First-principles data

At the PBEsol level, randomly placed Rh atoms on Mo sites in Mo (Im-3m) (3.0 per 100 lattice sites) shows a typical dNN(Rh–Rh) of 5.28 Å, a typical dNN(Rh→Mo) of 2.72 Å and a typical dNN(Mo–Mo) of 2.68 Å.
According to PBEsol, Rh50Ti50 in amorphous form (melt-and-quench method) (remark: a learned potential made the glass) has a typical distance from Rh to the nearest atom of the same element of 2.70 Å, a Rh-to-closest-Ti separation (typ.) of 2.46 Å and a typical distance from Ti to the nearest atom of the same element of 2.85 Å.